Calculated properties

* AlInPSb (Pmm2, no. 25): r²SCAN computed band gap 0.64 eV
* Zn₂CdSSe₂ (Cm, no. 8), +1% strain applied along the [100] axis: rev-vdW-DF2 computed band gap 0.77 eV
* intermetallic ScIrCoAl (F4̄3m, no. 216): HSE06 computed band gap 0.00 eV
* Mg₂TiSe₄ (magnesium titanium selenide) (Fd3̄m, no. 227), at a pressure of 1.5 GPa: PBEsol computed band gap 1.30 eV